DFT results

bare Ru(0001) surface, loss peak (mostly the C-O stretch of CO bonded to W; the higher in wavenumber of 2 such) in the infrared difference spectrum (after less before, reacting groups only, field normal to the surface, 20 cm-1 line width) of the step W(CO)5* → W(CO)4* + CO* (earlier: W(CO)6 dissociates at its bond to CO), supercell cross-section 1.0 nm² by r²SCAN+rVV10 (remark: such values missed their lab check in r2SCAN+rVV10; the product may have lower forms) -> wave number (harmonic) 2111 1/cm
otherwise hydrogen-covered silicon (110) face, band of the symmetric Si-Cl stretch of Cl bonded to Si (mixed with the Si-Si stretch of Si bonded to three Cl and Si; the higher in wavenumber of 2 such; one mode per cell) at the reacting site after the step SiCl4(g) → SiCl3* + Cl* (at two bonded surface atoms (bare Si and bare Si)), supercell cross-section 1.3 nm² by PBEsol (remark: the product may have lower forms) -> wave number (harmonic) 520 1/cm
bare Rh(111) surface, band of the bend of CH bonded to two C and Ru (the 2nd highest in wavenumber of 6 such; one mode per cell) at the reacting site after the step RuCp2 → Ru(C5H5)* + C5H5*, supercell cross-section 1.0 nm² by rev-vdW-DF2 (remark: such values missed their lab check in r2SCAN+rVV10; the product may have lower forms) -> wave number (harmonic) 1237 1/cm
α-cristobalite SiO₂(101) slab bearing 4.9 single silanols (≡Si-OH) per square nanometer of surface, band of the O-H stretch of weakly hydrogen-bonded OH bonded to Si (the lower in wavenumber of 2 such; one mode per cell) at the reacting site before the step Hf-O-H* + AlMe3 → Hf-O-AlMe2* + CH4 (earlier: HfCl4 binds at O-H and loses Cl as HCl, then H2O replaces the grafted group's Cl with OH, releasing HCl (three times)), supercell cross-section 1.6 nm² by rev-vdW-DF2 (remark: such values missed their lab check in r2SCAN+rVV10) -> wave number (harmonic) 3530 1/cm